DFT results

crystal	symmetry	system	method	remark	calculated band gap [eV]	experimental value
CuHg2GaTe3S	Cm, no. 8	(001)-plane biaxial strain: +3.6%	N12	doubtful: so small a gap may close between the k-points	0.03	-
SrThF6 (strontium thorium fluoride)	R-3, no. 148	-	revTPSS	-	7.33	-
CSi3	R3m, no. 160	-	hybrid DFT (HSE06)	-	0.00	-
InAl3As4 (indium aluminum arsenide)	P-43m, no. 215	ε_[001] = -1.6%, uniaxial	MGGAC	-	2.19	-
intermetallic YPd	Cmcm, no. 63	ε_[010] = -2.4%, uniaxial	WC	-	0.00	-
Al2PSb	P3m1, no. 156	ε_[11-20] = +3%, uniaxial	revPBE0	-	1.41	-
intermetallic RuGa2	Fddd, no. 70	-	SCAN	-	0.30	band gap 0.42 eV (thermal gap)
BeZn3S3Se	R3m, no. 160	-	DD-RSH-CAM	-	4.07	-
Zn2GeSiN4	I-4	-	DFT (PBEsol)	-	2.51	-
ReNCl4 (rhenium nitride tetrachloride)	I4, no. 79	at 2 GPa	hybrid DFT (HSE06)	-	1.74	-
C4F12P2	P-1	-	r2SCAN+D3(BJ)	-	4.31	-
Rb2AsBr5	I4mm, no. 107	-	DFT (r2SCAN)	-	2.85	-